DFT results

Within ωB97M-V//r²SCAN+rVV10, the reaction O-H* + O-SiF3* → (O)2SiF2* + HF (later ligand exchange; following O-H* + SiF4 → O-SiF3* + HF; the grafted Si is bonded to one O of the surface) on amorphous SiO2 with 4.1 OH/nm² (in-plane supercell area 1.45 nm²) (remark: r2SCAN+rVV10 missed its lab check on barriers; a higher saddle may lie on the way; one patch of a glass that a learned potential made) is found to have an activation barrier of 1.02 eV and a reverse activation barrier measured from the adsorbed final state of 0.64 eV.